Simulation summary

Calculations on scheelite-type SrMoO$_4$ (I4$_1$/a, No. 88) with PBE+U yield an ion-clamped dielectric constant of 3.57.
Experimentally, Cs3Bi2I6Cl3 (P-3m1) has a band gap of 2.07 eV. With HSE06 with spin-orbit coupling, we obtain for Cs3Bi2I6Cl3 (P-3m1) (on the r2SCAN+rVV10 structure) a calculated lowest direct bandgap of 2.00 eV.